With HSE06 on r2SCAN geometries, we obtain for an O atom (bonded to 1 In and 2 Ga; 3.90 Å from the defect) at interstitial H (charge -1; as a hydroxyl; nearest metals Ga at 2.4 Å, Ga at 2.5 Å, Ga at 2.5 Å, Ga at 2.7 Å and In at 3.3 Å) in amorphous oxide with a metal composition of In:Ga:Zn = 1:3:2 (remark: such values missed their lab check; a learned potential made the glass; it may ionize in a larger cell; metals trap two of the electrons, and in HSE06 such forms are almost never as stable as charge +1) a NQCC C_Q for ¹⁷O of 4.42 MHz.
Calculations on gaseous GeEt2Cl2 (name: dichlorodiethylgermane) with ωB97M-V//ωB97X-D3(BJ) yield a weight of C-centered 2p orbitals in the vertical-ionization hole orbital of 53 %, a weight of Cl-centered 3p orbitals in the vertical-ionization hole orbital of 25 %, a weight of H-centered 1s orbitals in the vertical-ionization hole orbital of 10 %, a weight of Ge-centered 4p orbitals in the vertical-ionization hole orbital of 9 % and an rms radius of the hole orbital for vertical ionization of 2.3 Å.
Calculations on the surface reaction CH₄_ads → CH₃_ads + H_ads on Al₃Sc(111), Al/Sc termination with optB88-vdW//rev-vdW-DF2 (remark: the same calculation in rev-vdW-DF2 missed its lab check) yield an E_TS − E_IS, with the adsorbed reactant as initial state of 1.38 eV and an E_TS relative to the gas-phase reactant of 1.16 eV.
With r2SCAN-D4//ωB97X-D3(BJ), we obtain for O⁺ fragment ion production via e⁻ + COF₂ → CF₂ + O⁺ + 2e⁻ in the gas phase (remark: not checked against measurements) a thermodynamic energy threshold E_thr at 0 K of 20.67 eV.
With transition-state theory on HSE06-D3(BJ)//r2SCAN+rVV10, we obtain for HfI4 adsorbed on AlN(0001) with a mixed 3:1 NH₂:NH₃ termination, one group on every top Al atom (1.00 nm² slab cell, gas phase at 10 Pa) (remark: not checked against measurements; the polar slab has an unscreened field) a log10 of the equilibrium fractional coverage of the molecular (non-dissociated) precursor state at 250 °C, ignoring its reactions of 0.0.
Calculations on a Ga atom (bonded to 1 H at 1.84 Å and 4 N at 1.98 to 2.04 Å; bonded to the added H; 4.2 Å into the Al0.25Ga0.75N from the interface at the Ga face (0001) of GaN) (the lower in binding energy of 2 such) at interstitial H (charge -1; 4.8 Å into the Al0.25Ga0.75N from the interface at the Ga face (0001) of GaN) in a stack of epitaxial Al₀.₂₅Ga₀.₇₅N constrained to the in-plane lattice of its GaN(0001) substrate with HSE06 hybrid DFT (remark: one small model of the interface; the alloy is an ordered stand-in) yield an IAO atomic charge of gallium in the electronic ground state of 0.82 e.
Calculations on the etch step (*Si)(*SiH)2SiH + HF(g) + H2O(g) → (*Si)(*SiH)2SiF + H2(g) + H2O(g) (HF replacing H, with H2O as the proton's relay) on Si(110):H (1 H per top Si) (periodic slab with a lateral area of 1.25 nm²) with HSE06-D3(BJ)//r2SCAN+rVV10 (remark: its k-points omit Γ, so the gap may be too wide) yield a calculated E_g of the thin slab before reaction, surface states included of 2.51 eV, a highest occupied level of the slab relative to the vacuum level before reaction of -5.54 eV, a position of the slab's lowest empty level prior to reaction, with the vacuum level set to zero of -3.03 eV, a calculated thin-slab band gap including surface states at the transition state of 2.44 eV, a calculated band gap E_g of the thin slab after reaction (surface states included, any gas-phase product removed) of 2.51 eV and a top of the slab's occupied states relative to vacuum at the end of the step, with any evolved gas removed of -5.70 eV.
Calculations on the gas-phase silylation Al(CH3CH(CH3)O)(CH3)2 + SiH4 → Al(CH3CH(CH3)O)(SiH3)(CH3) + CH4 with ωB97X-D3(BJ) yield a molar activation entropy from infinitely separated reactants along the singlet reaction path at 1 bar and 298 K of -151.4 J/(mol K) and a ΔZPE‡ (singlet, relative to separated reactants) of 1.3 kJ/mol.
With LAK on r2SCAN geometries, we obtain for an O atom (bonded to 1 In, 1 Ga and 2 Zn at 1.87 to 2.18 Å) in amorphous In-Ga-Zn oxide (In:Ga:Zn = 2:1:1) (defect-free, quenched sample 1) (remark: such values missed their lab check; a learned potential made the glass) a NQCC C_Q for ¹⁷O of -1.73 MHz.
Calculations on scission of surface-bound MoO₂(C₂H₄)F into surface-bound MoO₂F and C₂H₄ on Mo(110) with optB88-vdW//rev-vdW-DF2 (remark: this method puts whole depositions too far uphill) yield a ΔE of reaction with adsorbates at infinite separation of -0.22 eV.
With r2SCAN meta-GGA, we obtain for the 24 In atoms in amorphous InGaZnO4 (defect-free, quenched sample 7) (remark: not checked against measurements; a learned potential made the glass) a standard deviation of the initial-state In 1s core-level shift across atoms of 0.30 eV, a min. In 1s ΔE_B (initial state, vs. mean) of -0.50 eV and a highest initial-state In 1s binding energy minus the mean for the same atoms of 0.66 eV.
Calculations on gaseous GaI2 with ωB97M-V//PBE0-D3(BJ) yield a ground-state spin multiplicity of 2.
With ωB97M-V//ωB97X-D3(BJ), we obtain for SiH₂⁺ formation from gas-phase SiH₂I (e⁻ + SiH₂I → SiH₂⁺ + I + 2e⁻) (remark: not checked against measurements) a thermodynamic energy threshold E_thr at 0 K of 11.14 eV.
With PBE0-D3(BJ)/SMD//B3LYP-D4 with no outer waters, we obtain for the aqueous conversion of [Cu(HS)(H2O)4]⁺ (square pyramidal, doublet) to [Cu(HS)(H2O)5]⁺ (octahedral, doublet) (balanced by liquid water; ligand, in any protonation state: sulfide) (remark: not checked against measurements) a ΔG° at 25 °C of 4.2 kJ/mol.
With HSE06 hybrid DFT, we obtain for H interstitial near the amorphous HfO₂/amorphous In₂O₃ interface (z = 5.4 Å into a-HfO₂ (z = 0 at interface 2), nearest bonded atoms 1 O at q = +1 and 2 Hf at q = -1) (remark: one site in one model; this method missed its lab check) a defect effective U parameter centered on charge state 0 of -4.27 eV.
Calculations on interstitial H in the SiO₂/Si(111) interface region (bonded to 2 Si (charge +1) or 1 Si (charge -1), 9.0 Å into Si from interface 2) with HISS (remark: one site in one model; the same calculation in HSE06 missed its lab check) yield an ε(+1/-1) − E_VBM, Si of 1.08 eV.
Calculations on NiCl⁺ formation from gas-phase NiOCl (e⁻ + NiOCl → NiCl⁺ + O + 2e⁻) with B2GP-PLYP-D3(BJ)//ωB97X-D3(BJ) (remark: not checked against measurements) yield a thermodynamic energy threshold E_thr at 0 K of 12.32 eV.
Calculations on a surface Ti atom (bonded to 5 N and H, and to C of the adsorbate; 0.1 Å below the adsorbate-free surface's top heavy atom) beside intact adsorbed (benzene)(1,3-cyclohexadiene)ruthenium on TiN(100) (clean surface) (adsorbed at an areal density of 0.86/nm²) with r2SCAN ΔSCF on r2SCAN+rVV10 geometries (remark: its lab check passed, but had no case like this; partly dissociated, with a bond stretched by over 18%; its calibration, in a metal, may not carry over) yield a Ti 2p3/2 BE (vs. E_F, one-point calibration to experiment) of 454.94 eV.
With transition-state theory on rev-vdW-DF2//r2SCAN+rVV10, we obtain for the reaction SiH2(NEt2)2 → SiH(NEt2)2* + H* (SiH2(NEt2)2 = bis(diethylamino)silane) at a full inhibitor layer of butanethiol (bound by BuSH → C4H9* + S* + ½ H2; 2.7 per nm²) on clean W(110) surface (1.48 nm² slab cell, gas phase at 10 Pa) (remark: not checked against measurements; assumes that the H is carried off; from a constrained structure, not a true saddle; the inhibitors move aside, over an unknown barrier; the top may be a constrained point on the way into the layer; with estimated vibrations) a log10 of the net rate per site in s⁻¹ at 150 °C, for this reaction in the absence of competing ones of -9.2, a log10 of the net rate per site in s⁻¹ at 250 °C, for this reaction in the absence of competing ones of -8.0 and a log10 of the net rate per site in s⁻¹ at 350 °C, for this reaction in the absence of competing ones of -7.1.
Calculations on the oxidation of the In–As bond in the InAs cluster model In(OH)₂(H₂O)-AsH₂ by HO₂⁻ in water (microsolvated by 3 additional H2O, c(etchant) = 1 mol/L, oxidation in multiple steps) with r2SCAN-D4/SMD//B3LYP-D4 (remark: this method missed its lab check; includes the metal's uptake of water; the metal may hold too few waters) yield a complexation free energy at 25 °C (reactant complex minus separated reactants) of -43.9 kJ/mol, a Gibbs energy of the first transition state relative to the separated reactants (As-O forms and O-O breaks, 25 °C) of 21.6 kJ/mol, a Gibbs energy of the intermediate relative to the separated reactants (with the bond whole and no new group other than water on the metal after the oxidant has split, 25 °C) of -280.7 kJ/mol, a ΔG of TS2 vs. separated reactants (In–As cleavage, 25 °C) of -269.9 kJ/mol and a ΔG of the product complex vs. separated reactants (25 °C) of -300.4 kJ/mol.
With r2SCAN ΔSCF on r2SCAN+rVV10 geometries, we obtain for a C atom (in C2H5; bonded to 3 H and C) of reacted AlEt3 (split into C4H10Al (on Ir and O) and C2H5 (on O)) on Ir(111)-(2×2)-O (θ = 1/4, fcc sites) (adsorbed at an areal density of 0.98/nm²) (remark: not checked against measurements; other products may be lower) a core-level C 1s binding-energy shift (relative to C bonded to 3 H and C in gaseous AlEt3, after adding the adsorbate-free surface's work function) of -0.58 eV, an initial-state part of the C 1s shift (relative to C bonded to 3 H and C in gaseous AlEt3, after adding the adsorbate-free surface's work function) of 1.58 eV and a final-state (screening) part of the C 1s shift (relative to C bonded to 3 H and C in gaseous AlEt3, after adding the adsorbate-free surface's work function) of -2.16 eV.
With DFT (PBEsol), we obtain for ZrIr (space group Cmcm) (remark: not checked against measurements) a spin-summed Fermi surface area of 18.4 Å⁻², a ⟨v_F⟩ of 6.07 ×10⁵ m/s and a Fermi-level DOS per atom of 0.359 states/(eV atom).
Calculations on the gas-phase reaction SnI3 → SnI2 + I with a collision-limit estimate on ωB97M(2)//PBE0-D3(BJ) (remark: not checked against measurements) yield an upper limit of log10 k∞ (k∞ in s⁻¹) at 200 °C of 5.4, an upper limit of log10 k∞ (k∞ in s⁻¹) at 300 °C of 7.3 and an upper limit of log10 k∞ (k∞ in s⁻¹) at 400 °C of 8.7.
Calculations on the reaction Si-N + HF → Si-F + H-N of one molecule with one Si-N bond in amorphous SiCN:H with a hydrogen content of 21 at.% (simulation cell Si₄₆N₃₂C₂₆H₂₈) (at one 1.81 Å bond picked for a low transition state, with the attacked Si bonded to 2 N and 2 C, and the leaving N to 3 Si at angles of 95° and 130° to the bond, with the molecule beside it, before it reacts) with r2SCAN+rVV10 (remark: the glass is a bond-switching model) yield a Bader charge on Si at the site of attack of 2.90 e, a Bader effective charge of the departing N atom of -2.25 e, a partial charge (Bader) on the molecule's F of -0.80 e and a Bader charge of the transferred hydrogen of 0.67 e.